Simulation summary

r2SCAN+rVV10 run on Au5SbS4 [P1] finished: crystal density = 9.09 g/cm³, ΔE vs. competing phases = 30 meV/atom, cohesive energy Ec = 3.51 eV/atom
r2SCAN+rVV10 run on Mn2MgTe3 [P4/nmm] finished: shear modulus G = 17 GPa, elastic modulus (E) = 41 GPa
r2SCAN+rVV10 run on AsS2 [P2_1] finished: E_form = -0.12 eV/atom
r2SCAN run on Si3O6I [R-3m] finished: average volume per atom = 17.4 A^3/atom
LAK run on ZnMg2P2 [P3m1] finished: net magnetization = 0.00 Bohr magnetons per atom
r2SCAN run on ZrSc3O6 [P2_1/m] finished: crystal density = 4.83 g/cm³, ΔE vs. competing phases = 70 meV/atom, cohesive energy Ec = 7.16 eV/atom, DOS(EF) = 0.06 per eV per atom
r2SCAN+rVV10 run on Sb2PoTe2 [R-3m] finished: net magnetization = 0.00 Bohr magnetons per atom
r2SCAN run on MgCa2O3 [P-3m1] finished: crystal density = 3.45 g/cm³, ΔE vs. competing phases = 80 meV/atom, cohesive energy Ec = 5.46 eV/atom